{"compound": "monoclinic HfAu4", "space_group": "P21/m", "method": "PBEsol, harmonic", "ω_max (PBEsol phonons) [cm^-1]": 159, "most negative phonon frequency (PBEsol, 0 if no imaginary modes) [cm^-1]": 0, "minimum PBEsol ω_opt at Γ (< 0 if imaginary) [cm^-1]": 53, "average Au vibrational frequency (PBEsol) [cm^-1]": 96, "single-axis r.m.s. vibration amplitude of gold at 298 K calculated with the PBEsol functional [Å]": 0.079, "single-axis r.m.s. vibration amplitude of gold at 0 K calculated with the PBEsol functional [Å]": 0.0319}
{"compound": "tetragonal SrPrCrO4", "space_group": "I4mm", "method": "PBEsol, harmonic", "ω_max (PBEsol phonons) [cm^-1]": 777, "most negative phonon frequency (PBEsol, 0 if no imaginary modes) [cm^-1]": 0, "minimum PBEsol ω_opt at Γ (< 0 if imaginary) [cm^-1]": 109}
{"compound": "tetragonal TbCo2B2", "space_group": "I4/mmm", "method": "PBEsol, harmonic", "ω_max (PBEsol phonons) [cm^-1]": 629, "most negative phonon frequency (PBEsol, 0 if no imaginary modes) [cm^-1]": 0, "minimum PBEsol ω_opt at Γ (< 0 if imaginary) [cm^-1]": 144}
{"compound": "tetragonal Tm2CdGe2", "space_group": "P4/mbm", "method": "PBEsol, harmonic", "ω_max (PBEsol phonons) [cm^-1]": 250, "most negative phonon frequency (PBEsol, 0 if no imaginary modes) [cm^-1]": 0, "minimum PBEsol ω_opt at Γ (< 0 if imaginary) [cm^-1]": 50, "average Ge vibrational frequency (PBEsol) [cm^-1]": 165, "single-axis r.m.s. vibration amplitude of germanium at 298 K calculated with the PBEsol functional [Å]": 0.078, "single-axis r.m.s. vibration amplitude of germanium at 0 K calculated with the PBEsol functional [Å]": 0.0399}